DFT results

AuIrS4 [P2/m] | MACE-MPA-0 (machine-learned potential) (remark: without LO-TO splitting) | highest phonon wavenumber at q = 0 (without LO–TO splitting) 348 1/cm